According to r²SCAN, hafnium nitride (Hf₆N) in P3̄1m, no. 162 has a total magnetic moment per atom of 0.0 μB/atom.
At the r²SCAN level, lanthanum mercury oxide (La₃HgO₂) in P4mm, no. 99 (remark: the magnetic order is undecided) shows a total magnetic moment per atom of 0.1 μB/atom.
At the r²SCAN level, Ti5VRh6 in Immm shows a total magnetic moment per atom of 0.0 μB/atom.
At the r²SCAN level, Sr₂MnGe₂OS₆ in P4̄2₁m, no. 113 shows a total magnetic moment per atom of 0.0 μB/atom.
At the r²SCAN level, byströmite (MgSb₂O₆) shows a total magnetic moment per atom of 0.0 μB/atom.
At the r²SCAN level, the Ba-Mg-Ga compound BaMg₆Ga₂ in P4/mmm, no. 123 shows a total magnetic moment per atom of 0.0 μB/atom.
At the r²SCAN level, IrAg₈Ge₈Si₇P₂₄ in Cm, no. 8 shows a total magnetic moment per atom of 0.0 μB/atom.
At the r2SCAN+U level, Ca2MnF6 in I4/mmm shows a total magnetic moment per atom of 0.0 μB/atom.